Simulation summary

Calculations on an anatase-based superlattice with TiO2 and ZrO2 layers parallel to the (100) plane (2 and 2 cation planes in turn, stress-free, space group P2/c, the ideal anatase cell's axes, single domain at 0 K and fixed strain) with DFT (PBEsol) (remark: the same calculation in r2SCAN+rVV10 missed its lab check) yield an out-of-plane dielectric constant between fields of ±1 MV/cm of 27.8, a field-induced out-of-plane polarization at 1 MV/cm of 2.37 μC/cm2 and a stored energy density at an out-of-plane field of 1 MV/cm of 1.19 J/cm³.
With r2SCAN on HSE06 geometries, we obtain for the F_O–H_i center in hafnon (HfSiO4) (charge +1, spin 1/2, about C1 symmetry, nucleus: O with 1 Si at 1.60 Å and 2 Hf at 2.20 to 2.24 Å, 2.61 Å from the atom with the most spin) (remark: this charge is never the stable one) a CQ(¹⁷O) of 3.18 MHz and a Voronoi atomic spin population ρ of 0.021 electrons.
Calculations on B on Mg's site next to F on O's site in MgO (space group Fm-3m) (charge +2, Cs symmetry, local vibrational mode: the highest of 4) with RPBE at r2SCAN's lattice (remark: its lab check passed, but had no case like this) yield a wave number within the harmonic approximation of 1145 cm^-1.
Calculations on the Be_In–Si_In center in ZB InP (charge 0, Cs symmetry, local vibrational mode: the 5th highest of 12 found about its light atoms) with r2SCAN meta-GGA (remark: further local modes may be missing; the cell may be too small) yield a fractional contribution of the defect's silicon atom to the kinetic energy of the mode of 0.58, a fractional contribution to the mode kinetic energy from a P neighbour 2.34 Å away from the Si of the defect of 0.19, a mode KE fraction on one P at 2.32 Å from defect Si (higher of 2 values) of 0.07, a kinetic energy fraction of the mode localized on the smaller contributor of the 2 P neighbors at 2.32 Å from the defect Si of 0.07, a fractional contribution to the mode kinetic energy from a P neighbour 2.33 Å away from the Si of the defect of 0.03 and a tilt of the defect Si atom's oscillation direction away from ⟨111⟩ of 13 deg.
With DD-PBE0 on r2SCAN geometries, we obtain for interstitially incorporated Co in amorphous GeSe (averaged over the lowest-energy site in each cell) (remark: not checked against measurements; a learned potential made the glass) a triple donor level (3+/2+) above Ev of 0.29 eV.
With r2SCAN on HSE06 geometries, we obtain for Sc on Hf's site next to Ta on Hf's site in monoclinic HfO2 (space group P21/c) (charge +1, spin 1/2, about C1 symmetry, nucleus: O with 3 Hf at 2.04 to 2.18 Å, 2.72 Å from the atom with the most spin) a Voronoi atomic spin population ρ of 0.070 electrons.
Calculations on the gas-phase protolysis Pt(CH3)(cod)F + HF → Pt(cod)F2 + CH4 (cod: 1,5-cyclooctadiene) with transition-state theory with Eckart tunneling on PBE0-D3(BJ)//ωB97X-D3(BJ) (remark: the same calculation in ωB97M-V missed its lab check on rates) yield a log₁₀ of the second-order rate constant (cm³ molecule⁻¹ s⁻¹) in the infinite-pressure limit at 100 °C of -30.0, a log₁₀ of the second-order rate constant (cm³ molecule⁻¹ s⁻¹) in the infinite-pressure limit at 200 °C of -26.6, a log₁₀ of the second-order rate constant (cm³ molecule⁻¹ s⁻¹) in the infinite-pressure limit at 300 °C of -24.3 and a log₁₀ of the second-order rate constant (cm³ molecule⁻¹ s⁻¹) in the infinite-pressure limit at 400 °C of -22.7.
Calculations on one HCl molecule on a free-standing h-BN sheet one atomic layer thick with a hole made by removing 16 atoms in four pyrene-fused rings, its 10 edge atoms each bearing a single H (relaxed defect asymmetric between its two sides, one designated the upper) with HSE06-D3(BJ) on r2SCAN+rVV10 geometries (remark: r2SCAN+rVV10 missed its lab check on the few such cases measured) yield an energy of the upper-side physisorbed state relative to the separated gas and sheet, negative if bound of -0.241 eV.
With DFT (PBEsol), we obtain for polar orthorhombic (Pca21) ZrO2 with Y on 6.25% of the cation sites and W on 3.12% of the cation sites (stress-free, one quasi-random Zr29Y2WO64 cell) (remark: not checked against measurements) a BH of 198 GPa and a Hill-averaged shear modulus of 99 GPa.
With r2SCAN+rVV10//rev-vdW-DF2, we obtain for the reaction SiH2I2* → SiH2I* + I* on Si-terminated tetragonal WSi2(112) precovered with 5.6 I per nm² (1.24 nm² cell) (remark: the same calculation in rev-vdW-DF2 missed its lab check on clean surfaces' barriers; the surface itself rearranges; the layer rearranges into a higher form than its reference, and a lower one may exist; an adsorbed state may be short-lived; the layer has a lower arrangement that the search missed; may include a further rebuilding of the surface) a transition-state energy relative to the separately adsorbed products of 1.19 eV.
With RPBE on rescaled rev-vdW-DF2 geometries, we obtain for S out-diffusion at the Al/Rh-terminated RhAl(110) surface (areal density 1.3 S nm⁻², outward hop from the lowest-energy site between 2.15 and 4.3 Å deep to the lowest-energy on-surface site) (remark: not checked against measurements; metastable, as a structure with a displaced host atom lies lower; the saddle leads to a state with a displaced host atom) an effective barrier for the overall process, ZPE not included of 0.12 eV.
Calculations on an ordered monolayer of the thiol C11H24OS (R-SH → RS* + H*, R = 11-hydroxyundecyl, H* on a surface anion) on bare AlN(10-10) (4.32 molecules per nm², 2 per cell) with optB88-vdW on rev-vdW-DF2 geometries (remark: not checked against measurements) yield a grafting energy per molecule from the vapour onto the ungrafted surface (favourable when negative) of -4.36 eV.
Calculations on O vacancy with added N near the amorphous SiO2/amorphous InGaZnO4 interface (model 2) (in the amorphous InGaZnO4, 1.3 Å away from interface 2) with HSE06 hybrid DFT (remark: one site in one model; a lower structure may be missing; includes a wider rearrangement of the stack; an unsure charge correction; not checked against measurements) yield a dissociation energy for release of a free N atom, EF = E_VBM of a-InGaZnO4 of 7.82 eV and an energy required to remove the N atom to a free atom, with the Fermi level at midgap of amorphous InGaZnO4 of 3.89 eV.
Calculations on the reaction MoO2(acac)2* → MoO(acac)2* + O* on Mo(110) precovered with 4.6 NH per nm² (1.75 nm² cell, acac: acetylacetonate) with RPBE//rev-vdW-DF2 (remark: the barrier may be too high, as the path starts above the reactants' lowest state; the layer rearranges into a higher form than its reference, and a lower one may exist) yield a reaction barrier measured from the adsorbed reactant of 0.53 eV and an apparent activation energy relative to the gas-phase reactant of -1.40 eV.
Calculations on the Al_Ti–Ga_Ti center in rutile TiO2 (q = -2) with r2SCAN meta-GGA yield an average net Bader charge of 2 oxygen atoms at a distance of 1.3 Å from the defect centre of -1.29 e, an average net Bader charge of 2 oxygen atoms at a distance of 2.4 Å from the defect centre of -1.25 e, an average net Bader charge of 2 oxygen atoms at a distance of 2.5 Å from the defect centre of -1.18 e, an average net Bader charge of 2 titanium atoms at a distance of 3.1 Å from the defect centre of 2.33 e, a q_Bader(O) at 3.2 Å from the defect centre (mean of 2 atoms, lower-valued of 2 distinct sets there) of -1.28 e and a q_Bader(O) at 3.2 Å from the defect centre (mean of 2 atoms, higher-valued of 2 distinct sets there) of -1.19 e.
Calculations on the point defect Mn_i in cubic AlP with r2SCAN with HSE06 band edges (remark: a lower state may be missing) yield an upper limit of the stable charge-state range of 2 e and a lowest charge state that is stable of 0.00 e.